Compound, System, Functional, Remark, Result
amorphous SnO2 containing an H_i defect, "156-atom sample no. 6, Fermi level at the conduction band minimum, against ½H2", DD-PBE0, a learned potential made the glass; not checked against measurements, "formation energy at the most stable site in charge state +1 -1.63 eV; formation energy at the most stable site in charge state -1 (hydride only at charge -1) 0.10 eV; most-stable-site formation energy (charge -1, OH plus two adjacent trapped electrons) -1.19 eV"
H at an interstitial site in amorphous In-Si-Zn oxide (In:Si:Zn = 3:1:2 at. ratio), "145-atom sample no. 5, Fermi level at the conduction band minimum, against ½H2", HSE06 (relaxed in HSE06), a learned potential made the glass; not checked against measurements, formation energy at the most stable site in charge state +1 -1.09 eV; formation energy at the most stable site in charge state -1 (hydride only at charge -1) 0.33 eV
H at an interstitial site in amorphous In-Ga-Zn oxide (In:Ga:Zn = 3:1:1 at. ratio), "168-atom sample no. 8, Fermi level at the conduction band minimum, against ½H2", HISS, a learned potential made the glass; not checked against measurements, formation energy at the most stable site in charge state -1 (hydride only at charge -1) 0.53 eV
"H_int in a-InGaSnZnO, In:Ga:Sn:Zn = 2:1:1:2", "145-atom sample no. 4, Fermi level at the conduction band minimum, against ½H2", r²SCAN, a learned potential made the glass; not checked against measurements, formation energy at the most stable site in charge state +1 -1.47 eV; formation energy at the most stable site in charge state -1 (hydride only at charge -1) 1.26 eV
interstitial H in amorphous In-Ga-Zn oxide (In:Ga:Zn = 1:1:2), "162-atom sample no. 5, Fermi level at the conduction band minimum, against ½H2", HISS, a learned potential made the glass; not checked against measurements, "most-stable-site formation energy (charge -1, OH plus two adjacent trapped electrons) 0.41 eV"
H at an interstitial site in amorphous In-Si oxide (In:Si = 14:1 at. ratio), "152-atom sample no. 4, Fermi level at the conduction band minimum, against ½H2", HSE06, a learned potential made the glass; not checked against measurements, formation energy at the most stable site in charge state +1 -1.34 eV; formation energy at the most stable site in charge state -1 (hydride only at charge -1) 1.53 eV
interstitial H in amorphous In-Hf oxide (In:Hf = 5:1), "155-atom sample no. 1, Fermi level at the conduction band minimum, against ½H2", DD-PBE0, a learned potential made the glass; not checked against measurements, "formation energy at the most stable site in charge state +1 -0.85 eV; formation energy at the most stable site in charge state -1 (hydride only at charge -1) 0.71 eV; most-stable-site formation energy (charge -1, OH plus two adjacent trapped electrons) -0.10 eV"
H at an interstitial site in amorphous In-Zn oxide (In:Zn = 2:1 at. ratio), "168-atom sample no. 5, Fermi level at the conduction band minimum, against ½H2", HISS, a learned potential made the glass; not checked against measurements, formation energy at the most stable site in charge state -1 (hydride only at charge -1) 0.20 eV